Simulation summary

Crystal, System, Functional, Total magnetic moment per cell [Bohr magnetons], max. atomic spin moment ms [Bohr magnetons]
chalcopyrite copper aluminium diselenide, "Pd_Cu, site fraction 1/16", RS-DDH, 1, 0.577